Crystal & Symmetry & Method & Wavelength at the reflectance minimum [nm] & Reflectivity at the bottom of the spectral dip [%] \\
\hline
BiSn$_4$Te$_5$ & No. 87 & r²SCAN+rVV10 & 500 & 70 \\
Mo$_3$V$_5$ & No. 65 & r2SCAN meta-GGA & 420 & 53 \\